First-principles data

Calculations on the perovskite polymorph of PbTiO3 ((001) film at 0% biaxial strain, space group Amm2) with r²SCAN+rVV10 (remark: not checked against measurements) yield a mean bond length of Pb of 2.698 Å, a shortest bond of Pb of 2.436 Å, an effective coordination number of Pb of 9.6, a largest displacement of Pb from its ideal site of 0.36 Å, a mean bond length of Ti of 1.933 Å and a shortest bond of Ti of 1.841 Å.